Calculations on Sc2NiAl (space group P4/mmm) with HSE yield a density of states within about 0.2 eV of the Fermi level of 0.473 states/eV per atom and a mean Fermi velocity of 4.706 10⁵ m/s.
Calculations on an Ag-on-Pt substitution (next to 12 Pt) in Pt7Cu (space group Fm-3m) (1 in 28) with GGA-PBEsol yield a density of states within about 0.4 eV of the Fermi level of 1.127 states/eV per atom.
With GGA-PBEsol, we obtain for a neutral Zr vacancy (14-fold site) in Zr5AgSn3 (space group P63/mcm) (36-atom cell, from the pure elements) a formation energy of 2.79 eV.
Calculations on Sr3PbO4 (space group Pm-3m) with MVS yield a hole mass (harmonic mean over directions) of 0.171 m_e.
In the lab, undoped CdS (wurtzite, P63mc) shows a band gap of 2.45 eV (direct). Calculations on Te substituting for Cd in rock-salt CdS (space group Fm-3m) (1 in 16) with r²SCAN yield a calculated widest gap near the Fermi level of 0.732 eV and a calculated gap between filled and empty levels of 0.000 eV.
Calculations on the (010) surface of BaPdIn (space group C2/m) (9.5 Å film) with GGA-PBEsol yield a surface energy of 0.84 J/m2.
With GGA-PBEsol, we obtain for the (10-10) surface of CoPt2Ni3 (space group P-3m1) (4.6 Å film) a calculated band gap of 0.00 eV.
Calculations on a thin film exposing the (101) face of Rh5Al (about 11 Å thick ({331} on the underlying cubic axes)) with r²SCAN yield a density of states within about 0.2 eV of the Fermi level of 1.164 states/eV per atom.
Calculations on W2Co3Pt4 (space group C2/m) with PBEsol+SOC yield a net magnetic moment of 0.30 μB/atom.
With HSE, we obtain for a neutral In vacancy (site 2 of 4) in ordered InP0.5Sb0.5 (space group P1) (32-atom cell, from the pure elements) (remark: doubtful: it includes the strain energy of another functional's geometry) a formation energy of 3.30 eV.
With r²SCAN, we obtain for a thin film exposing the (11-20) face of Ag5Al (about 9 Å thick ({110} on the underlying cubic axes), with Cd for the outermost Ag) a density of states within about 0.2 eV of the Fermi level of 0.307 states/eV per atom.
With r²SCAN, we obtain for AgIn5 (space group P4/mmm) a lattice constant a of 3.284 Å and a lattice constant c of 13.54 Å.